(101)-oriented alpha-cristobalite SiO$_2$ with 4.9 Q3 Si-OH surface sites per nm², band of the bend of OH bonded to Si (mixed with the Si-O stretch of OH bonded to Si; the 2nd highest in wavenumber of 3 such; 4 modes per cell) at the reacting site after the step Hf-O-H* + ZrCl4 → Hf-O-ZrCl3* + HCl (earlier: HfCl4 binds at O-H and loses Cl as HCl, then H2O replaces the grafted group's Cl with OH, releasing HCl (three times)), 1.6 nm² cell
functional: rev-vdW-DF2
remark: not checked against measurements; the product may have lower forms
absolute IR intensity A per cell (E-field perpendicular to the surface): 160 km/mol

Si(111), with one H on each top Si atom, band of the symmetric C-H stretch of CH3 bonded to C (3 modes per cell) at the reacting site after the step Si-H* + Hf(NEtMe)4 → Si-Hf(NEtMe)3* + HNEtMe, 1.2 nm² cell
functional: rev-vdW-DF2
remark: not checked against measurements; the product may have lower forms
absolute IR intensity A per cell (E-field perpendicular to the surface): 0.3 km/mol